Calculated properties

formula & symmetry & system & method & remark & me* [m_0] \\
\hline
BaHfP2O8 & P-3m1 & - & LDA & - & 0.67 \\
Sr2Ag2Bi2Se3S3 & Pm & - & r²SCAN & - & 0.32 \\
AgCd2SbSe4 & Cm, monoclinic & - & mBJ & doubtful & 0.72 \\
Sn2Pb2GeSTe4 & Imm2, orthorhombic & biaxial ε∥ = +0.5%, (001) plane & PBEsol & doubtful & 0.19 \\
silver yttrium molybdate & P-3m1, trigonal & - & HSE06 & doubtful: two programs disagree under PBEsol & 1.94 \\
Ga6S2OSe6 & Imm2 & on the lattice of Al6S2OSe6 & r²SCAN & - & 0.22 \\
LaH2Br & R-3m, rhombohedral & under +2.25% shear between [11-20] and [0001] & TASK & - & 2.51 \\
MgSiSe3 & C2/c, monoclinic & - & TASK & - & 0.50 \\
BeCd6Se7 & R3, rhombohedral & - & HSE06 & - & 0.13 \\
LuScTa2O8 & P2 & +0.75% biaxial strain in the (100) plane & PBEsol & - & 1.71 \\
Ba2SrZr2SnO9 & P-3m1 & - & r²SCAN & - & 0.80 \\
CaGa2Se2Te2 & Cccm, orthorhombic & - & AM05 & - & 0.34 \\
hexagonal Al4SiC4 & - & pressure: 3 GPa & GLLB-SC & - & 0.35 \\
MgCd4Zn3S8 & P3m1, trigonal & uniaxially strained by -1.6% along [0001] & GAM & - & 0.21 \\
C6H8Cl2N2Pt & P2/c, monoclinic & - & LAK & - & 1.42 \\
CuMn2InTe4 & I-42m, tetragonal & - & HSE06 & - & 0.22 \\